formula, symmetry, method, result
Fe2Ni3Cd3Ga2, Cmcm, DFT (PBE), unit cell dimension a 4.072 Å; cell length b 12.40 Å; unit-cell edge length c 12.25 Å
InAlN2, P3m1, DFT (PBE), ρ_calc 5.318 g/cc; avg. NN distance rNN 1.967 Å; unit cell dimension a 3.336 Å; unit-cell edge length c 5.500 Å; Al-site bond distance averaged over the first neighbor shell 1.875 Å